crystal, method, largest atom-resolved magnetic moment [μ_B], magnetization [T], absolute spin polarisation at the Fermi level [%], E(lowest non-FM order) − E(FM) [meV per magnetic atom], observed
α″-Fe8N, DFT-r2SCAN, 3.02, 2.43, 39, 143, "ordered moment 2.8 μB (α'', powder, for Fe, 298 K, average over Fe sites, approximate, neutron diffraction), saturation magnetisation 2.3 T (α'', 4.2 K)"